Computed values

With a collision-limit estimate on PBE0-D3(BJ), we obtain for the gas-phase reaction Ge(iPr-amd)2 → Ge(iPr-amd) + iPr-amd (iPr-amd: N,N'-diisopropylacetamidinato) (remark: not checked against measurements) a log₁₀ of the upper-bound high-pressure-limit rate coefficient in s⁻¹ at 400 °C of 0.4.

With a collision-limit estimate on CCSD(T)//PBE0-D3(BJ), we obtain for the gas-phase reaction WCl5(NCMe) → WCl5 + MeCN (NCMe: acetonitrile) (remark: not checked against measurements; spin-orbit coupling is treated only roughly) a log₁₀ of the upper-bound high-pressure-limit rate coefficient in s⁻¹ at 200 °C of 9.2, a log₁₀ of the upper-bound high-pressure-limit rate coefficient in s⁻¹ at 300 °C of 10.6 and a log₁₀ of the upper-bound high-pressure-limit rate coefficient in s⁻¹ at 400 °C of 11.6.

With a collision-limit estimate on ωB97M-V//PBE0-D3(BJ), we obtain for the gas-phase reaction Zr(iBu)(OMe)3 → Zr(OMe)3 + iBu (remark: not checked against measurements) a log₁₀ of the upper-bound high-pressure-limit rate coefficient in s⁻¹ at 400 °C of -2.1.

With a collision-limit estimate on ωB97M(2)//PBE0-D3(BJ), we obtain for the gas-phase reaction Mg(OAc)2 → Mg(OAc) + OAc (remark: not checked against measurements) a log₁₀ of the upper-bound high-pressure-limit rate coefficient in s⁻¹ at 200 °C of -39.0, a log₁₀ of the upper-bound high-pressure-limit rate coefficient in s⁻¹ at 300 °C of -28.8 and a log₁₀ of the upper-bound high-pressure-limit rate coefficient in s⁻¹ at 400 °C of -21.6.

Calculations on the gas-phase reaction Ba(OAc)2 → Ba(OAc) + OAc with a collision-limit estimate on CCSD(T)//PBE0-D3(BJ) (remark: not checked against measurements; the program warned about an electronic state) yield a log₁₀ of the upper-bound high-pressure-limit rate coefficient in s⁻¹ at 200 °C of -38.9, a log₁₀ of the upper-bound high-pressure-limit rate coefficient in s⁻¹ at 300 °C of -28.8 and a log₁₀ of the upper-bound high-pressure-limit rate coefficient in s⁻¹ at 400 °C of -21.7.

With a collision-limit estimate on CCSD(T)//PBE0-D3(BJ), we obtain for the gas-phase reaction Mo(CO)5(CNMe) → Mo(CO)4(CNMe) + CO (CNMe: methyl isocyanide) (remark: not checked against measurements) a log₁₀ of the upper-bound high-pressure-limit rate coefficient in s⁻¹ at 200 °C of 1.0, a log₁₀ of the upper-bound high-pressure-limit rate coefficient in s⁻¹ at 300 °C of 4.1 and a log₁₀ of the upper-bound high-pressure-limit rate coefficient in s⁻¹ at 400 °C of 6.2.

With a collision-limit estimate on ωB97M(2)//PBE0-D3(BJ), we obtain for the gas-phase reaction InH2(SiH3) → InH(SiH3) + H (remark: not checked against measurements) a log₁₀ of the upper-bound high-pressure-limit rate coefficient in s⁻¹ at 200 °C of -16.1, a log₁₀ of the upper-bound high-pressure-limit rate coefficient in s⁻¹ at 300 °C of -10.4 and a log₁₀ of the upper-bound high-pressure-limit rate coefficient in s⁻¹ at 400 °C of -6.4.

With a collision-limit estimate on CCSD(T)//PBE0-D3(BJ), we obtain for the gas-phase reaction Co(MeCp)(C4H6) → Co(MeCp) + butadiene (C4H6: butadiene) (remark: not checked against measurements; a large T1 diagnostic; the program warned about an electronic state) a log₁₀ of the upper-bound high-pressure-limit rate coefficient in s⁻¹ at 200 °C of -14.1, a log₁₀ of the upper-bound high-pressure-limit rate coefficient in s⁻¹ at 300 °C of -8.0 and a log₁₀ of the upper-bound high-pressure-limit rate coefficient in s⁻¹ at 400 °C of -3.8.

Calculations on the gas-phase reaction AlMeCl2(C2H4) → AlMeCl2 + C2H4 with a collision-limit estimate on ωB97M(2)//PBE0-D3(BJ) (remark: not checked against measurements) yield a log₁₀ of the upper-bound high-pressure-limit rate coefficient in s⁻¹ at 200 °C of 13.0.

With a collision-limit estimate on ωB97M(2)//PBE0-D3(BJ), we obtain for the gas-phase reaction Ir(Me-amd)3 → Ir(Me-amd)2 + Me-amd (Me-amd: N,N'-dimethylacetamidinato) (remark: not checked against measurements) a log₁₀ of the upper-bound high-pressure-limit rate coefficient in s⁻¹ at 400 °C of -1.9.